First-principles data

Calculations on Ga₈Rh₃Sc₃ [Immm, No. 71] with r2SCAN meta-GGA yield a colour CIELAB (L*) of 77, a colour CIELAB (a*) of 0.00, a colour CIELAB (b*) of -1 and a colour CIELAB (C*) of 1.
Calculations on Al₂BaSi₂ [Cmcm, No. 63] with r2SCAN meta-GGA yield a colour CIELAB (L*) of 77, a colour CIELAB (a*) of 2, a colour CIELAB (b*) of -4 and a colour CIELAB (C*) of 4.
With r2SCAN meta-GGA, we obtain for Y3Zr4 [P63/m] a colour CIELAB (L*) of 81, a colour CIELAB (a*) of -2, a colour CIELAB (b*) of 0.00 and a colour CIELAB (C*) of 2.
Calculations on CoPdSn4 [R-3m] with r2SCAN meta-GGA yield a colour CIELAB (L*) of 78, a colour CIELAB (a*) of 8, a colour CIELAB (b*) of -2 and a colour CIELAB (C*) of 8.